Calculated properties

With HSE06, we obtain for the O self-interstitial in tetragonal perovskite TiBaO3 (remark: further charges may be stable; By its imaginary polar vibration the perfect crystal would distort at 0 K, and these numbers are for the undistorted form) a trap level Et − Ev (0/1+) of 0.67 eV, a trap depth Ec − Et (0/1+) of 2.68 eV, a trap level Et − Ev (2-/0) of 2.63 eV and a trap depth Ec − Et (2-/0) of 0.72 eV.
With r2SCAN, we obtain for cubic Ir2Sc2O7 in Fd-3m a DOS at EF with SOC of 0.29 per eV per atom.
With GW (G0W0 from r2SCAN), we obtain for KAgSe in P4/nmm a computed E_gap of 1.9 eV.
Calculations on monoclinic Al2AuBa2 in C2/c with r2SCAN yield a Vzz at the Au nucleus of 21.4 ×10²¹ V/m² and an asymmetry parameter η of the Au EFG tensor of 0.88.
Calculations on monoclinic Bi2TmNa3Se6 in C2/m with HSE06 (remark: 4f levels left out) yield a computed fundamental gap including spin–orbit effects of 1.73 eV and a computed minimum vertical band gap in the presence of SOC of 2.01 eV.
With r2SCAN with HSE06 band edges, we obtain for a vanadium dopant on a Ge site in monoclinic Sr5Ge2N6 in C2/c (equilibrated with the crystal's decomposition phases) (remark: further charges may be stable) a formation energy (EF = Eg/2) of -0.08 eV.
With r2SCAN+rVV10, we obtain for monoclinic PuCeNa2Se4 in P2/m a depth of the other spin channel's band edge below the valence band maximum of 1.64 eV and an energy separation between the spin-up and spin-down conduction band minima of 0.91 eV.
Calculations on the CuAu(101)–RuSi(110) (caesium chloride type) interface with r2SCAN+rVV10 yield an equilibrium wetting angle θeq of 40 °.
With HSE06, we obtain for monoclinic MoPdAgO5 in C2/c a max abs(m) in O atomic spheres of 0.55 μ_B, a max abs(m) in Pd atomic spheres of 0.29 μ_B and a max abs(m) in Ag atomic spheres of 0.23 μ_B.
Calculations on MgCd4Te5 in I-4m2 with r2SCAN+rVV10 yield a square root of the c-axis mean-square displacement (MSD) of Mg at 298 K of 0.156 Å, an rms thermal displacement of Mg atoms normal to the c axis at 298 K of 0.150 Å, a square root of the c-axis mean-square displacement (MSD) of Cd at 298 K of 0.169 Å, an rms thermal displacement of Cd atoms normal to the c axis at 298 K of 0.160 Å, a square root of the c-axis mean-square displacement (MSD) of Te at 298 K of 0.149 Å and an rms thermal displacement of Te atoms normal to the c axis at 298 K of 0.138 Å.
Calculations on conduction electrons in monoclinic Mg2Sr2As3 in C2/m with HSE06+SOC yield a thermoelectric power (TEP) at 600 K with doping of 1e+21 per cubic centimetre of -22 μV/K.
Calculations on NaSrRhH6 in F-43m (at 300 K) with r2SCAN yield a frequency at 90% cumulative lattice thermal conductivity for 100 nm grains of 134 cm⁻¹.
Calculations on monoclinic RuCoSe4 in P21/c with r2SCAN+SOC yield a MCA constant of 0.17 MJ/m³ and a MCA energy of 0.11 meV per magnetic atom.
Calculations on orthorhombic InNi3 in Pmmn with r2SCAN+SOC yield a MCA constant of 0.26 MJ/m³ and a MCA energy of 0.028 meV per magnetic atom.
With r2SCAN, we obtain for Hf3NiRhAuAl3 in P-6 a Vzz at the Hf nucleus of 10.3 ×10²¹ V/m², an asymmetry parameter η of the Hf EFG tensor of 0.12, a magnitude of e²qQ/h at the Hf site of 839 MHz and a highest NQR transition frequency for Hf of 179 MHz.
With r2SCAN, we obtain for the 197Au Mössbauer spectrum of Hf2VAuN in P4/mmm a quadrupole splitting ΔEQ of Au of -0.96 mm/s, a Vzz at the Au nucleus of -9.02 ×10²¹ V/m² and an asymmetry parameter η of the Au EFG tensor of 0.00.
With HSE06+SOC, we obtain for conduction electrons in hexagonal AlTi3C2 in P63/mmc a thermoelectric power (TEP) at 600 K with doping of 1e+21 per cubic centimetre of 5 μV/K.
Calculations on the 193Ir Mössbauer spectrum of IrBrCl2 in C2/m with r2SCAN+rVV10 yield a quadrupole splitting ΔEQ of Ir of 0.54 mm/s, a Vzz at the Ir nucleus of 3.38 ×10²¹ V/m² and an asymmetry parameter η of the Ir EFG tensor of 0.42.
Calculations on a Nb dopant on a Hf site in monoclinic HfAs2O7 in P21/c (Δμ at the growth limit of lowest defect ΔHf) with r2SCAN with HSE06 band edges (remark: further charges may be stable) yield a formation energy (charge +1, Fermi level at VBM) of -2.85 eV, a formation energy (charge 0, Fermi level at VBM) of 1.47 eV, a formation energy (charge -1, Fermi level at VBM) of 5.60 eV, a formation energy (charge -2, Fermi level at VBM) of 10.71 eV and a formation energy (charge -3, Fermi level at VBM) of 14.54 eV.
Calculations on holes in the valence band of rhombohedral ZnGeAsP in R3m with HSE06+SOC yield a thermoelectric power (TEP) at 600 K with doping of 1e+18 per cubic centimetre of -27 μV/K, a thermoelectric power (TEP) at 600 K with doping of 1e+19 per cubic centimetre of 63 μV/K, a thermoelectric power (TEP) at 600 K with doping of 1e+20 per cubic centimetre of 172 μV/K and a thermoelectric power (TEP) at 600 K with doping of 1e+21 per cubic centimetre of 57 μV/K.
With r2SCAN+rVV10 shifted to the HSE06 gap, we obtain for Tl3Ce3NpSe8 in R-3m a zero-frequency electronic refractive index of 2.48, a high-frequency dielectric constant ε∞ of 6.14, an index of refraction at 589 nm of 2.47, a birefringence in the long-wavelength limit of 0.129, an optical birefringence at 589 nm of 0.051 and a threshold energy for direct absorption of 1 per micrometer of 1.66 eV.
With r2SCAN+rVV10, we obtain for monoclinic Ag2BaGeSe2S2 in C2 an rms displacement of Ag along the a axis at 298 K of 0.188 Å, an rms vibrational amplitude of Ag in the b direction at 298 K of 0.137 Å, a square root of the c-axis mean-square displacement (MSD) of Ag at 298 K of 0.168 Å, an rms displacement of Ba along the a axis at 298 K of 0.107 Å, an rms vibrational amplitude of Ba in the b direction at 298 K of 0.126 Å and a square root of the c-axis mean-square displacement (MSD) of Ba at 298 K of 0.116 Å.
With r2SCAN, we obtain for trigonal Ir2RuY3 in P-3m1 a Vzz at the Ir nucleus of 0.04 ×10²¹ V/m².
With r2SCAN+rVV10 with dielectric-dependent hybrid r2SCAN band edges, we obtain for I-42d MgGeP2(001) on top of P-4m2 AlInP2(001) [zincblende (100)], fit 2 (remark: not checked against measurements) a conduction band offset (MgGeP2 relative to AlInP2) of -0.11 eV.
With HSE06+SOC, we obtain for monoclinic Bi3AsSe3 in P21/m an intrinsic Seebeck coefficient at 900 K of -44 μV/K.
Calculations on monoclinic NaYS2O8 in P21/m (at T = 300 K) with r2SCAN yield a lattice thermal conductivity (κl) along [100] of 2.6 W/(m K).
Calculations on rhombohedral GaCdSbTe in R3m with r2SCAN+rVV10 yield a Cd RMS displacement per axis at 298 K of 0.152 Å, a Ga RMS displacement per axis at 298 K of 0.122 Å, a Sb RMS displacement per axis at 298 K of 0.115 Å and a Te RMS displacement per axis at 298 K of 0.131 Å.
Calculations on antisite Si on the Mg sublattice in akimotoite (MgSiO3) in R-3 with r2SCAN with HSE06 band edges yield a PL FWHM (300 K, hole capture, initial charge +1) of 1.02 eV.
With r2SCAN, we obtain for amorphous Bi61La25Si14 oxide (remark: a learned potential made the glass) a total dielectric constant (electronic + ionic) of 21.688.
With r2SCAN, we obtain for Fr5IrO6 in C2/m a Curie temperature of 51 K.
With r2SCAN+SOC, we obtain for tetragonal RuCr3Sr8O16 in I422 a MCA constant of 0.26 MJ/m³ and a MCA energy of 0.15 meV per magnetic atom.
With r2SCAN+SOC, we obtain for orthorhombic SnTi2 in Pnma a MCA constant of 0.024 MJ/m³ and a MCA energy of 0.0042 meV per magnetic atom.